Calculated properties

r2SCAN run on RbMnTe2 in I-4m2 finished: compression modulus = 23 GPa
r2SCAN run on VPd5Se in P4/mmm finished: compression modulus = 147 GPa
r²SCAN+rVV10 run on Hf3Se4 in Pnnm finished: compression modulus = 96 GPa
r2SCAN run on TiTcO4 in Pnc2 finished: compression modulus = 232 GPa